Te5Se (space group P2/c), temperature: 300, bands: hse06, carriers: holes, doping: 19
functional: strained cells' stresses (r2SCAN)
longitudinal elastic stiffness given to AMSET: 19 GPa

pyrite-type magnesium ditelluride, temperature: 600, bands: hse06, carriers: electrons, doping: 19
functional: strained cells' stresses (r2SCAN+rVV10)
longitudinal elastic stiffness given to AMSET: 79 GPa

ordered In0.25Ga0.25Al0.5Sb (space group #82), temperature: 900, bands: hse06, carriers: electrons, doping: 19
functional: strained cells' stresses (r2SCAN+rVV10)
longitudinal elastic stiffness given to AMSET: 94 GPa

Cu2HgTiSe4 (space group #121), temperature: 600, bands: hse06, carriers: holes, doping: 19
functional: strained cells' stresses (r2SCAN)
longitudinal elastic stiffness given to AMSET: 88 GPa

Cs4CdGa12Sb6P4 (space group I-43m), temperature: 900, bands: hse06, carriers: electrons, doping: 19
functional: strained cells' stresses (r2SCAN)
longitudinal elastic stiffness given to AMSET: 107 GPa

CuAgAsP3 (space group #14)
functional: strained cells' stresses (r2SCAN+rVV10)
longitudinal elastic stiffness given to AMSET: 102 GPa

MgBe3Te4 (space group #6), temperature: 300, carriers: holes, doping: 19
functional: strained cells' stresses (r2SCAN+rVV10)
longitudinal elastic stiffness given to AMSET: 94 GPa

HgTe6 (space group C2)
functional: strained cells' stresses (r2SCAN+rVV10)
longitudinal elastic stiffness given to AMSET: 42 GPa

CaGa2O4 (calcium gallate) (space group #227), temperature: 300, carriers: electrons, doping: 19
functional: r²SCAN
longitudinal elastic stiffness given to AMSET: 222 GPa

TlNbSe3 (space group #19), temperature: 600, bands: hse06, carriers: electrons, doping: 19
functional: strained cells' stresses (r2SCAN+rVV10)
longitudinal elastic stiffness given to AMSET: 59 GPa

Na2AuP (space group #15)
functional: strained cells' stresses (r2SCAN)
longitudinal elastic stiffness given to AMSET: 48 GPa

Cu2CdP8 (space group #14), temperature: 300, bands: hse06, carriers: holes, doping: 19
functional: strained cells' stresses (r2SCAN+rVV10)
longitudinal elastic stiffness given to AMSET: 138 GPa

MgSb2 (space group I4122), temperature: 300, bands: hse06, carriers: holes, doping: 19
functional: strained cells' stresses (r2SCAN+rVV10)
longitudinal elastic stiffness given to AMSET: 53 GPa

2H-barium nickelate, temperature: 900, bands: hse06, carriers: electrons, doping: 19
functional: strained cells' stresses (r2SCAN+U)
longitudinal elastic stiffness given to AMSET: 138 GPa

AgInTeSe (space group I212121), temperature: 900, bands: hse06, carriers: holes, doping: 19
functional: strained cells' stresses (r2SCAN)
longitudinal elastic stiffness given to AMSET: 63 GPa

Au3AsS3 (space group #215)
functional: strained cells' stresses (r2SCAN+rVV10)
longitudinal elastic stiffness given to AMSET: 28 GPa

Bi6PoO12 (space group #148), temperature: 900, bands: hse06, carriers: electrons, doping: 19
functional: strained cells' stresses (r2SCAN)
longitudinal elastic stiffness given to AMSET: 105 GPa

ordered Co2Sn1.5Ge1.5Te3 (space group #148), temperature: 300, bands: hse06, carriers: electrons, doping: 19
functional: strained cells' stresses (r2SCAN)
longitudinal elastic stiffness given to AMSET: 161 GPa

KBaBiUO7 (space group #74), temperature: 900, carriers: electrons, doping: 19
functional: r²SCAN
longitudinal elastic stiffness given to AMSET: 163 GPa

CdTe (cadmium telluride) (space group #181)
functional: strained cells' stresses (r2SCAN+rVV10)
longitudinal elastic stiffness given to AMSET: 73 GPa

Cu4SnP10 (space group #160), temperature: 600, bands: hse06, carriers: electrons, doping: 19
functional: strained cells' stresses (r2SCAN)
longitudinal elastic stiffness given to AMSET: 145 GPa

KTiTaO5 (space group Pnma), temperature: 300, bands: hse06, carriers: holes, doping: 19
functional: strained cells' stresses (r2SCAN)
longitudinal elastic stiffness given to AMSET: 134 GPa

CdSnO3 (cadmium metastannate) (space group #62), temperature: 300, bands: hse06, carriers: electrons, doping: 19
functional: strained cells' stresses (r2SCAN)
longitudinal elastic stiffness given to AMSET: 296 GPa

HgAsP (space group #92), temperature: 600, bands: hse06, carriers: electrons, doping: 19
functional: strained cells' stresses (r2SCAN)
longitudinal elastic stiffness given to AMSET: 92 GPa